gallium-doped Hf₀.₅Zr₀.₅O₂ in the polar Pca2_1 phase, Ga on 6.25% of cation sites with compensating V_O on 1.56% of O sites (lattice-matched to the polar phase's (001) plane under -2% biaxial strain, own minimum-energy orientation, cation disorder from a single Hf₁₅Zr₁₅Ga₂O₆₃ SQS) was studied in r2SCAN (remark: not checked against measurements), where its relative energy with respect to the ferroelectric Pca2_1 film equals -18.4 meV per formula unit. tetragonal (P42/nmc) ZrO₂:Gd with Gd at a cation-site fraction of 6.25% and compensating V_O at an O-site fraction of 1.56% (lattice-matched to the polar phase's (001) plane under -1% biaxial strain, own minimum-energy orientation, cation disorder from a single Zr₃₀Gd₂O₆₃ SQS) was studied in r²SCAN+rVV10 (remark: this method missed its lab check), where its relative energy with respect to the ferroelectric Pca2_1 film equals -3.5 meV per formula unit. Within PBEsol, monoclinic (P21/c) Hf0.5Zr0.5O2 with Ca on 3.12% of the cation sites and compensating vacancies on 1.56% of the O sites (clamped to the polar phase's (111) plane at 0% biaxial strain, in its own lowest orientation, one quasi-random Zr16Hf15CaO63 cell) (remark: not checked against measurements; the monoclinic phase is strongly distorted) is found to have a relative energy with respect to the ferroelectric Pca2_1 film of 40.0 meV per formula unit. Within LDA, tetragonal (P42/nmc) ZrO2 with Ba on 3.12% of the cation sites and compensating vacancies on 1.56% of the O sites (clamped to the polar phase's (001) plane at +1% biaxial strain, in its own lowest orientation, one quasi-random Zr31BaO63 cell) (remark: the same calculation in r2SCAN+rVV10 missed its lab check; the tetragonal cell is distorted, and is tetragonal only on average) is found to have a relative energy with respect to the ferroelectric Pca2_1 film of 26.9 meV per formula unit. Hf₀.₅Zr₀.₅O₂ + 6.25 at.% Y (cation basis), orthorhombic Pbca, antipolar, with 1.56% of O sites empty to balance the dopant charge (lattice-matched to the polar phase's (111) plane under -3% biaxial strain, own minimum-energy orientation, cation disorder from a single Hf₁₅Zr₁₅Y₂O₆₃ SQS) was studied in PBEsol (remark: not checked against measurements), where its relative energy with respect to the ferroelectric Pca2_1 film equals -9.5 meV per formula unit. monoclinic HfO₂ (P21/c) alloyed with Ce at 6.25% of the metal sites (lattice-matched to the polar phase's (001) plane under -2% biaxial strain, own minimum-energy orientation, cation disorder from a single Hf₃₀Ce₂O₆₄ SQS) was studied in LDA (remark: not checked against measurements), where its relative energy with respect to the ferroelectric Pca2_1 film equals -20.6 meV per formula unit. Within r²SCAN+rVV10, monoclinic P21/c Hf₀.₅Zr₀.₅O₂ (lattice-matched to the polar phase's (111) plane under +3% biaxial strain, own minimum-energy orientation, cation disorder from a single Hf₁₆Zr₁₆O₆₄ SQS) (remark: not checked against measurements) is found to have a relative energy with respect to the ferroelectric Pca2_1 film of -50.7 meV per formula unit. Within r2SCAN, Ti:HfO₂ in the antipolar Pbca phase, 6.25 cation% Ti (lattice-matched to the polar phase's (001) plane under -3% biaxial strain, own minimum-energy orientation, cation disorder from a single Hf₃₀Ti₂O₆₄ SQS) (remark: not checked against measurements) is found to have a relative energy with respect to the ferroelectric Pca2_1 film of -83.9 meV per formula unit. germanium-doped tetragonal-phase Hf₀.₅Zr₀.₅O₂ (P42/nmc), doping level 6.25% of cation sites (lattice-matched to the polar phase's (001) plane under +1% biaxial strain, own minimum-energy orientation, cation disorder from a single Hf₁₅Zr₁₅Ge₂O₆₄ SQS) was studied in LDA (remark: the same calculation in r2SCAN+rVV10 missed its lab check; the tetragonal cell is distorted, and is tetragonal only on average), where its relative energy with respect to the ferroelectric Pca2_1 film equals 0.6 meV per formula unit. Within HSE06 on r²SCAN+rVV10 geometries, monoclinic P21/c HfO₂ (epitaxial constraint: polar phase (001), biaxial strain -3%, orientation chosen by lowest energy for this phase) (remark: not checked against measurements) is found to have a relative energy with respect to the ferroelectric Pca2_1 film of -58.9 meV per formula unit. Within r²SCAN+rVV10, tetragonal (P42/nmc) Hf₀.₅Zr₀.₅O₂:Sc with Sc at a cation-site fraction of 6.25% and compensating V_O at an O-site fraction of 1.56% (lattice-matched to the polar phase's (001) plane under -1% biaxial strain, own minimum-energy orientation, cation disorder from a single Hf₁₅Zr₁₅Sc₂O₆₃ SQS) (remark: this method missed its lab check) is found to have a relative energy with respect to the ferroelectric Pca2_1 film of 33.3 meV per formula unit. Within r²SCAN+rVV10, calcium-doped ZrO₂ in the polar Pca2_1 phase, Ca on 3.12% of cation sites with compensating V_O on 1.56% of O sites (lattice-matched to the polar phase's (001) plane under -1% biaxial strain, own minimum-energy orientation, cation disorder from a single Zr₃₁CaO₆₃ SQS) (remark: not checked against measurements) is found to have a relative energy with respect to the ferroelectric Pca2_1 film of 0.0 meV per formula unit. Within PBEsol, polar orthorhombic (Pca21) HfO₂ with Si on 6.25% of the cation sites (lattice-matched to the polar phase's (111) plane under -1% biaxial strain, own minimum-energy orientation, cation disorder from a single Hf₃₀Si₂O₆₄ SQS) (remark: not checked against measurements) is found to have a relative energy with respect to the ferroelectric Pca2_1 film of 0.0 meV per formula unit. Within PBEsol, HfO₂ + 3.12 at.% Ca (cation basis), orthorhombic Pbca, antipolar, with 1.56% of O sites empty to balance the dopant charge (lattice-matched to the polar phase's (111) plane under +3% biaxial strain, own minimum-energy orientation, cation disorder from a single Hf₃₁CaO₆₃ SQS) (remark: not checked against measurements) is found to have a relative energy with respect to the ferroelectric Pca2_1 film of 0.4 meV per formula unit. P21/c HfO₂ with 6.25% of the cations replaced by Al, charge-balanced by O vacancies at 1.56% site concentration (lattice-matched to the polar phase's (111) plane under +1% biaxial strain, own minimum-energy orientation, cation disorder from a single Hf₃₀Al₂O₆₃ SQS) was studied in r²SCAN+rVV10 (remark: not checked against measurements; the monoclinic phase is strongly distorted), where its relative energy with respect to the ferroelectric Pca2_1 film equals 31.1 meV per formula unit. Within r²SCAN+rVV10, antipolar orthorhombic (Pbca) ZrO2 with Si on 6.25% of the cation sites (clamped to the polar phase's (111) plane at 0% biaxial strain, in its own lowest orientation, one quasi-random Zr30Si2O64 cell) (remark: not checked against measurements) is found to have a relative energy with respect to the ferroelectric Pca2_1 film of 26.8 meV per formula unit. Within HSE06 on r²SCAN+rVV10 geometries, ZrO₂ + 6.25 at.% Sc (cation basis), orthorhombic Pbca, antipolar, with 1.56% of O sites empty to balance the dopant charge (lattice-matched to the polar phase's (111) plane under -3% biaxial strain, own minimum-energy orientation, cation disorder from a single Zr₃₀Sc₂O₆₃ SQS) (remark: not checked against measurements) is found to have a relative energy with respect to the ferroelectric Pca2_1 film of -11.2 meV per formula unit. Within r2SCAN, P21/c ZrO₂ with 3.12% of the cations replaced by Sr, charge-balanced by O vacancies at 1.56% site concentration (lattice-matched to the polar phase's (111) plane under +1% biaxial strain, own minimum-energy orientation, cation disorder from a single Zr₃₁SrO₆₃ SQS) (remark: not checked against measurements) is found to have a relative energy with respect to the ferroelectric Pca2_1 film of 24.7 meV per formula unit. lanthanum-doped Hf₀.₅Zr₀.₅O₂ in the polar Pca2_1 phase, La on 6.25% of cation sites with compensating V_O on 1.56% of O sites (lattice-matched to the polar phase's (111) plane under +2% biaxial strain, own minimum-energy orientation, cation disorder from a single Hf₁₅Zr₁₅La₂O₆₃ SQS) was studied in HSE06 on r²SCAN+rVV10 geometries (remark: not checked against measurements), where its relative energy with respect to the ferroelectric Pca2_1 film equals 0.0 meV per formula unit. Within LDA, monoclinic Hf₀.₅Zr₀.₅O₂ (P21/c) alloyed with Ce at 6.25% of the metal sites (lattice-matched to the polar phase's (111) plane under +1% biaxial strain, own minimum-energy orientation, cation disorder from a single Hf₁₅Zr₁₅Ce₂O₆₄ SQS) (remark: not checked against measurements) is found to have a relative energy with respect to the ferroelectric Pca2_1 film of 29.2 meV per formula unit. Within r²SCAN+rVV10, monoclinic ZrO₂ (P21/c) alloyed with Ti at 6.25% of the metal sites (lattice-matched to the polar phase's (001) plane under -1% biaxial strain, own minimum-energy orientation, cation disorder from a single Zr₃₀Ti₂O₆₄ SQS) (remark: not checked against measurements) is found to have a relative energy with respect to the ferroelectric Pca2_1 film of -31.2 meV per formula unit. HfO₂ + 3.12 at.% Ba (cation basis), orthorhombic Pbca, antipolar, with 1.56% of O sites empty to balance the dopant charge (lattice-matched to the polar phase's (001) plane under -2% biaxial strain, own minimum-energy orientation, cation disorder from a single Hf₃₁BaO₆₃ SQS) was studied in LDA (remark: not checked against measurements), where its relative energy with respect to the ferroelectric Pca2_1 film equals -48.1 meV per formula unit. Within LDA, Hf₀.₅Zr₀.₅O₂ + 6.25 at.% Al (cation basis), orthorhombic Pbca, antipolar, with 1.56% of O sites empty to balance the dopant charge (lattice-matched to the polar phase's (001) plane under -1% biaxial strain, own minimum-energy orientation, cation disorder from a single Hf₁₅Zr₁₅Al₂O₆₃ SQS) (remark: not checked against measurements) is found to have a relative energy with respect to the ferroelectric Pca2_1 film of -6.8 meV per formula unit. Hf₀.₅Zr₀.₅O₂ + 3.12 at.% Mg (cation basis), orthorhombic Pbca, antipolar, with 1.56% of O sites empty to balance the dopant charge (lattice-matched to the polar phase's (001) plane under -3% biaxial strain, own minimum-energy orientation, cation disorder from a single Zr₁₆Hf₁₅MgO₆₃ SQS) was studied in r²SCAN+rVV10 (remark: not checked against measurements), where its relative energy with respect to the ferroelectric Pca2_1 film equals -87.1 meV per formula unit.